First-principles data

trigonal Tl₂PbO₂ (space group P3̄m1, #164) by r²SCAN+rVV10 → magnetization M 0.00 Bohr magnetons per atom
monoclinic AgCaSbO₄ (space group P2/m, #10) by a learned potential, which relaxed it where DFT didn't → MLIP equilibrium volume V0 12.98 Å3/atom, formation energy of the structure optimised solely with a machine-learnt potential -1.858 eV per atom, energy above the hull after geometry optimization with a machine-learning force field alone 99 meV/atom
monoclinic CoFeO(AsO₄) (space group C2/c, #15) by PBE+U → heat of formation -1.52 eV per atom
cubic Cs₄CaCr₃I₁₂ (space group Im3̄, #204) by r2SCAN → theoretical energy band gap 0.38 eV